DFT results

Crystal, Space group, System, Functional, Remark, Principal ²⁹Si hyperfine value (smallest in size) [MHz], Principal ²⁹Si hyperfine value (middle in size) [MHz], Principal ²⁹Si hyperfine value (largest in size) [MHz]
zinc-blende SiGe, -, "antimony–phosphorus complex (Sb_Si–P_Ge), an ordered alloy, charge +1, spin 1/2, about C3v symmetry, nucleus: Si with 4 Ge at 2.40 Å, 5.83 Å from the atom with the most spin, mean of 3 alike", HSE06 hybrid DFT, the isotropic part lacks core polarization, -22.1, -22.5, -25.6
diamond cubic silicon, Fd-3m, "tellurium–bismuth complex (Te_Si–Bi_Si), charge 0, spin 1/2, about C3v symmetry, nucleus: Si with 4 Si at 2.36 Å, 4.48 Å from the atom with the most spin, mean of 3 alike, the higher in isotropic coupling's size of 2 such", HSE06 hybrid DFT, probably depends on the cell's size; the isotropic part lacks core polarization, -21.0, -21.4, -21.5
4H-silicon carbide, -, "phosphorus–beryllium complex (P_Si–Be_Si), 4H polytype, charge 0, spin 1/2, on the hexagonal site of Si and the quasi-cubic site of Si, about C1 symmetry, nucleus: Si with 4 C at 1.86 to 1.90 Å, 1.86 Å from the atom with the most spin, the 2nd highest in isotropic coupling's size of 3 such", HSE06 hybrid DFT, the isotropic part lacks core polarization, 24.4, 25.7, 27.7
cubic carbon (C), Fd-3m, "silicon–magnesium complex (Si_C–Mg_C), charge -1, spin 1/2, about Cs symmetry, nucleus: Si with 4 C at 1.83 to 1.94 Å and 1 Mg at 2.22 Å, part of the defect, 1.94 Å from the atom with the most spin", HSE06 hybrid DFT, the isotropic part lacks core polarization, 1.66, 2.59, -7.99
alpha-quartz SiO2, P3221, "S on O's site next to a vacancy of O, charge -1, spin 1/2, about C1 symmetry, nucleus: Si with 2 O at 1.66 to 1.69 Å, 1 S at 2.15 Å and 1 Si at 2.37 Å, with the most spin", HSE06 hybrid DFT, "a lower, rearranged state exists; the isotropic part lacks core polarization", -560, -574, -645
alpha-Al2O3, R-3c, "Si on Al's site next to Si on Al's site, charge +1, spin 1/2, about C1 symmetry, nucleus: Si with 3 O at 1.70 to 1.73 Å, part of the defect and with the most spin", HSE06 hybrid DFT, this charge is never the stable one; the isotropic part lacks core polarization, -2337, -2339, -2485
β-Si3N4, P63/m, "Re on Si's site, charge +1, spin 1, about Cs symmetry, nucleus: Si with 4 N at 1.71 to 1.74 Å, 3.01 Å from the atom with the most spin, mean of 2 alike", HSE06 hybrid DFT, the isotropic part lacks core polarization, -8.71, -9.36, -12.6
zircon (ZrSiO4), -, "vacancy–yttrium complex (V_O–Y_Zr), charge 0, spin 1/2, about Cs symmetry, nucleus: Si with 3 O at 1.61 to 1.62 Å, with the most spin", HSE06 hybrid DFT, this charge is never the stable one; the isotropic part lacks core polarization, -493, -494, -623
Si2N2O, Cmc21, "Al on Si's site next to B on Si's site, charge +1, spin 3/2, about C1 symmetry, nucleus: Si with 1 O at 1.61 Å and 3 N at 1.69 to 1.78 Å, 1.78 Å from the atom with the most spin", HSE06 hybrid DFT, the isotropic part lacks core polarization, 9.58, 9.82, 10.1